Task: estimate the PET-OMat-S (machine-learned potential) result for ordered Ge₀.₁₂₅Si₀.₈₇₅C (space group No. 156).
Answer: mean atomic volume 10.7 A^3/atom

Task: estimate the PET-MAD-S 1.6 (machine-learned potential) result for KSc2CuO4 (space group C2/m) (at 8 GPa).
Answer: mean atomic volume 12.4 A^3/atom

Task: estimate the MACE-MPA-0 (machine-learned potential) result for CdSiSb₂ (space group No. 123).
Answer: mean atomic volume 24.2 A^3/atom

Q: What does PET-OMat-S+D3(BJ) (machine-learned potential) give for β-germanium nitride (+1.6% uniaxial strain parallel to [0001])?
A: The mean atomic volume is 12.6 A^3/atom.